Simulation summary

* ZnSe (R3m), (11-20) surface, 6.0 Å film: r²SCAN surface energy 0.43 J/m2; vs measured: ZnSe (F-43m): surface energy = 0.6 J/m² ((110) face, fracture energy, fracture experiments)
* MnV10 (C2/m), (001) slab, 9.7 Å film: r2SCAN+rVV10 surface energy 3.21 J/m2
* Co4Ni3 (Immm), (100) surface, 3.6 Å film: vdW-DF2 (remark: doubtful: it includes the strain energy of another functional's geometry) surface energy 1.78 J/m2
* La5FeAg2 (Pbam), (010) surface, 12.2 Å film: PET-OMat-S (machine-learned potential) surface energy 0.52 J/m2
* BiCdCl6K (P312), (11-20) slab, 3.5 Å film: HSE12s (remark: doubtful: it includes the strain energy of another functional's geometry) surface energy 0.19 J/m2
* Pt3Ru4 (I4/mmm), (110) slab, 3.8 Å film: HSE06 (remark: doubtful: it includes the strain energy of another functional's geometry) surface energy 2.75 J/m2
* IrCo (R-3m), (10-11) surface, 6.8 Å film: PET-OMat-S (machine-learned potential) surface energy 2.38 J/m2
* Mn4ZnGaC2 (P-6m2), (11-20) surface, 7.1 Å film: PBEsol surface energy 2.34 J/m2
* Hf2InMn (P4/mmm), (110) slab, 8.9 Å film: LDA (remark: doubtful: it includes the strain energy of another functional's geometry) surface energy 2.06 J/m2
* BaSeSrTe (R3m), (11-20) slab, 4.6 Å film: PET-OMAD-S (machine-learned potential) surface energy 0.48 J/m2
* Hf3RuZn2 (P4/mmm), (110) slab, 9.1 Å film: PBEsol surface energy 1.98 J/m2
* AsCa2H (P4/nmm), (100) slab, 8.7 Å film: r²SCAN surface energy 0.66 J/m2
* AgBaBiTe3 (P2_1/m), (010) slab, 9.0 Å film: r2SCAN+rVV10 surface energy 0.52 J/m2
* LiPSr (P-6m2), (11-20) slab, 10.6 Å film: r2SCAN+D4+SOC surface energy 1.01 J/m2
* F3InMn (Ama2), (100) slab, 6.1 Å film: BEEF-vdW (remark: not the ground state; doubtful: it includes the strain energy of another functional's geometry) surface energy 0.19 J/m2
* MnRh3Sc2 (P-3m1), (11-20) slab, 8.8 Å film: HSE06 (remark: doubtful: it includes the strain energy of another functional's geometry) surface energy 1.91 J/m2
* AuMg2Y (Cmcm), (110) slab, 12.1 Å film: BEEF-vdW (remark: doubtful: it includes the strain energy of another functional's geometry) surface energy 1.10 J/m2
* Ga3AlN2As2 (Cm), (010) surface, 8.9 Å film: r2SCAN+SOC (remark: doubtful: it includes the strain energy of another functional's geometry) surface energy 0.02 J/m2
* O4RuTi (P2_1/c), (001) slab, 4.9 Å film: PBEsol surface energy 1.26 J/m2
* BiSeI (Pnma), (010) surface, 6.3 Å film: PBEsol surface energy 0.42 J/m2
* Al6Cu3Mn (P3m1), (11-20) slab, 8.2 Å film: HSE06 (remark: doubtful: it includes the strain energy of another functional's geometry) surface energy 1.06 J/m2
* CaRhSn2 (Cmcm), (001) slab, 3.7 Å film: r²SCAN surface energy 1.10 J/m2
* Ag2In (Pnma), (010) slab, 6.3 Å film: r²SCAN surface energy 0.82 J/m2
* BaPdS2 (Cmcm), (110) slab, 11.3 Å film: AM05 surface energy 0.40 J/m2